harmonic transition-state theory on rev-vdW-DF2 gives the surface reaction C₆H₆(ads) + O(ads) → cyclo[CCHCHCHCHCH](ads) + OH(ads) on Ru(0001) (remark: this method missed its lab check on barriers) a log10(kf/s⁻¹) at 200 °C, per site at unit coverages of -5.4, a log10(kf/s⁻¹) at 300 °C, per site at unit coverages of -2.2, a log10(kf/s⁻¹) at 400 °C, per site at unit coverages of 0.1 and a log10 of the site-normalized backward rate constant in s⁻¹ at unit coverages, 300 °C of 6.4.
harmonic transition-state theory on r2SCAN+rVV10//rev-vdW-DF2 gives the reaction RhF6* + Si* → RhF5* + SiF* on Rh(111) (remark: the same calculation in rev-vdW-DF2 missed its lab check on barriers; the energy of spin polarization is rev-vdW-DF2's; the slab's lower magnetic state isn't used) a log10(kf/s⁻¹) at 200 °C, per site at unit coverages of 12.6, a log10(kf/s⁻¹) at 300 °C, per site at unit coverages of 12.6, a log10(kf/s⁻¹) at 400 °C, per site at unit coverages of 12.6 and a log10 of the site-normalized backward rate constant in s⁻¹ at unit coverages, 300 °C of -16.7.
harmonic transition-state theory on RPBE//rev-vdW-DF2 predicts that the dissociation of adsorbed CH₂CHCCH into adsorbed CH₂CHCC and H on Mo(321) has a log10 of the forward rate coefficient in s⁻¹ at 200 °C of 4.6, a log10 of the forward rate coefficient in s⁻¹ at 300 °C of 6.1, a log10 of the forward rate coefficient in s⁻¹ at 400 °C of 7.2, a log10 of the site-normalized backward rate constant in s⁻¹ at unit coverages, 300 °C of 3.8 and a log₁₀ of the surface reaction probability per collision from the gas phase at 300 °C of 0.0.
harmonic transition-state theory on rev-vdW-DF2 gives CH₃CHCH₂N(CH₃)CH₃* → CH₃N(CH₃)CH₂CHCH₂* + H* on the Al-terminated θ-CuAl₂(001) surface (remark: this method missed its lab check on barriers) a log10 of the forward rate coefficient in s⁻¹ at 200 °C of -1.3, a log10 of the forward rate coefficient in s⁻¹ at 300 °C of 1.2, a log10 of the forward rate coefficient in s⁻¹ at 400 °C of 3.0 and a log10 of the site-normalized backward rate constant in s⁻¹ at unit coverages, 300 °C of 4.1.
harmonic transition-state theory on r2SCAN+rVV10//rev-vdW-DF2 gives the reaction acac* + CH3CH2OH* → Hacac* + CH3CH2O* on Ir(111) (Hacac: acetylacetone (enol), acac: acetylacetonate) (remark: the same calculation in rev-vdW-DF2 missed its lab check on barriers; the saddle is only one stage's, and another may be higher; DFT didn't follow the whole path) a log10(kf/s⁻¹) at 200 °C, per site at unit coverages of 11.0, a log10(kf/s⁻¹) at 300 °C, per site at unit coverages of 11.4 and a log10(kf/s⁻¹) at 400 °C, per site at unit coverages of 11.6.
harmonic transition-state theory on optB88-vdW//rev-vdW-DF2 gives opening of the adsorbed cyclo[CCCHCHCH] ring into CCHCHCHC* on Si-terminated NiSi₂(111) (remark: the same calculation in rev-vdW-DF2 missed its lab check on barriers) a log10 of the forward rate coefficient in s⁻¹ at 200 °C of -12.8, a log10 of the forward rate coefficient in s⁻¹ at 300 °C of -8.1 and a log10 of the forward rate coefficient in s⁻¹ at 400 °C of -4.8.
harmonic transition-state theory on optB88-vdW//rev-vdW-DF2 gives the reaction CH3NCH2* → CH2NCH2* + H* on Cu(111) (remark: the same calculation in rev-vdW-DF2 missed its lab check on barriers) a log10 of the forward rate coefficient in s⁻¹ at 200 °C of 0.4, a log10 of the forward rate coefficient in s⁻¹ at 300 °C of 2.4, a log10 of the forward rate coefficient in s⁻¹ at 400 °C of 3.8, a log10 of the site-normalized backward rate constant in s⁻¹ at unit coverages, 300 °C of 8.1 and a log₁₀ of the surface reaction probability per collision from the gas phase at 300 °C of -7.3.